First-principles data

formula & case & functional & remark & Br vib. freq. (lowest of 3, fixed host) [cm^-1] & middle of the three Br normal-mode frequencies in a rigid host [cm^-1] & highest of the three normal-mode frequencies of bromine in a rigid host [cm^-1] \\
\hline
one bromine atom introduced into the amorphous TiSi structure & single cell, lowest-energy configuration, local environment Ti (2.56, 2.58, 2.61, 2.62, 2.77, 2.83 Å) & DFT (r2SCAN) & a most stable site has a host atom moved to another place, and a lower one may have been missed; a learned potential made the glass & 133 & 177 & 187 \\